First-principles data

With vdW-DF2, we obtain for CuAu-type NaBi a DOS within ~0.2 eV of EF of 0.485 states/eV per atom, a ⟨vF⟩ of 8.788 10⁵ m/s, a polarization-averaged intraband plasma energy of 6.471 eV, a ħω_p,ab of 7.555 eV, an intraband plasma frequency ωp (E ∥ c) of 3.386 eV and a (ρλ)_avg over directions of 13.20 10⁻¹⁶ Ω m².
Calculations on CdMnSSe [No. 156] (in the ferromagnetic phase) with vdW-DF-C09 yield a total magnetic moment per atom of 1.25 μB/atom.
Calculations on ordered AlP₀.₂As₀.₈ [No. 160] with PET-MAD-S 1.6 (machine-learned potential) yield an incompressibility of 70 GPa.
With PBEsol, we obtain for ordered Sn₀.₅Ge₀.₅ [No. 156] a length of lattice vector a of 4.309 Å, a c of 14.22 Å, a crystallographic density Dx of 5.560 g cm⁻³, a nearest-neighbor distance averaged over all atoms of 2.611 Å, a distance from tin to the closest atom in its first coordination shell of 2.640 Å and a maximum first-shell bond length around tin of 2.801 Å.